Computed values

Ta3W in P4/mmm, No. 123, (110) surface plane, TaW termination above 2 Ta and, on the other side, 2 Ta termination above TaW by DFT (r2SCAN) -> mean E_surf 3.12 J m-2, isotropic part of the mean tensile surface stress 0.4 N/m
B5NaO9Pb in P21/c, No. 14, Bi(Pb) defect by r2SCAN with HSE06 band edges (remark: further charges may be stable) -> ZPL for capture of a valence-band hole (initial charge state 0) 3.97 eV, reorganization energy for hole capture by the q = 0 defect 1.40 eV, average phonon energy for hole capture in charge state 0 69 meV, classical barrier for nonradiative hole capture in charge state 0 1.17 eV, emission peak energy for radiative hole capture in charge state 0 2.57 eV, PL FWHM (300 K, hole capture, initial charge 0) 0.78 eV
Br2FLa2N in Ibam, No. 72, O(F) defect by hybrid DFT (HSE06) (remark: further charges may be stable) -> (-/0) CTL above the VBM 0.56 eV, (-/0) CTL below the CBM 3.20 eV
calcium gallium sulfide in Fddd, No. 70, self-trapped hole by DFT (r2SCAN) -> polaron stabilization energy 0.09 eV, level position above the VBM 0.79 eV, lattice distortion energy 0.70 eV
Ca3MgO4 in Cmmm, N on O's site, site 4h at 0.26 0 0.5, in the growth that favours it most by r2SCAN with HSE06 band edges (remark: further charges may be stable) -> defect formation energy with EF halfway between the VBM and CBM 0.98 eV
hafnium zirconate in Pc, No. 7, Va(O)–Va(O), ordered alloy phase by PBE0 -> (2+/4+) CTL above the VBM 4.06 eV, (+/2+) CTL above the VBM 4.20 eV, (0/+) CTL above the VBM 4.29 eV, (2-/0) CTL above the VBM 5.35 eV, (4-/2-) CTL above the VBM 5.67 eV
gallium mononitride, F(i)–In(Ga) by DFT (r2SCAN) (remark: In_Ga–F_i can rearrange into a lower defect; F_i can rearrange into a lower defect) -> binding energy of the complex (In(Ga)^0 + F(i)^- -> (In(Ga)–F(i))^-, positive means attraction) 0.26 eV
zinc telluride, diffusion of the Cd(Zn)-Va(Zn) complex, q = -2 by hybrid DFT (HSE06) -> Em (3D) 1.38 eV, highest transition-state energy among solute hops 0.98 eV